{"compound": "clean aluminum (111) surface", "system": "ordered monolayer of the phosphonic acid C12H24F3O3P (R-PO(OH)2 → RPO3H* + ½ H2, R = 12,12,12-trifluorododecyl), 4.84 × 10¹⁴ molecules/cm², 1 per cell", "method": "optB88-vdW on rev-vdW-DF2 geometries", "remark": "not checked against measurements; noisy by about 0.05 eV", "surface work function prior to functionalisation [eV]": 4.26}
{"compound": "bare Cu(100)", "system": "ordered monolayer of the alcohol C4H10O (R-OH → RO* + ½ H2, R = butyl), 3.94 molecules per nm², 1 per cell", "method": "optB88-vdW on rev-vdW-DF2 geometries", "remark": "not checked against measurements; noisy by about 0.05 eV", "surface work function prior to functionalisation [eV]": 4.82}
{"compound": "bare θ-TaN(0001), ending in Ta", "system": "ordered monolayer of the carboxylic acid C7H6O2 (R-COOH → RCOO* + ½ H2, R = phenyl), 3.84 molecules per nm², 2 per cell", "method": "rev-vdW-DF2", "remark": "not checked against measurements", "surface work function prior to functionalisation [eV]": 5.26}
{"compound": "bare TiN(100)", "system": "ordered monolayer of the thiol C11H22S (R-SH → RS* + ½ H2, R = undec-10-enyl), 4.48 molecules per nm², 2 per cell", "method": "optB88-vdW on rev-vdW-DF2 geometries", "remark": "not checked against measurements; noisy by about 0.05 eV", "surface work function prior to functionalisation [eV]": 3.19}
{"compound": "bare (110)-oriented RuO2 surface", "system": "ordered monolayer of the sulfonic acid C8H18O3S (R-SO3H → RSO3* + H*, R = octyl, H* on a surface anion), 2.55 × 10¹⁴ molecules/cm², 1 per cell", "method": "BEEF-vdW on rev-vdW-DF2 geometries", "remark": "not checked against measurements; r2SCAN+rVV10's magnetism here may be an artefact", "surface work function prior to functionalisation [eV]": 5.78}
{"compound": "bare Ta(110)", "system": "ordered monolayer of the carboxylic acid C12H24O3 (R-COOH → RCOO* + ½ H2, R = 11-hydroxyundecyl), 3.72 molecules per nm², 2 per cell", "method": "optB88-vdW on rev-vdW-DF2 geometries", "remark": "not checked against measurements; noisy by about 0.05 eV", "surface work function prior to functionalisation [eV]": 4.99}
{"compound": "bare Pt(111)", "system": "ordered monolayer of the phosphonic acid C4H11O3P (R-PO(OH)2 → RPO3H* + ½ H2, R = butyl), 5 molecules per nm², 1 per cell", "method": "optB88-vdW on rev-vdW-DF2 geometries", "remark": "not checked against measurements; noisy by about 0.05 eV", "surface work function prior to functionalisation [eV]": 5.99}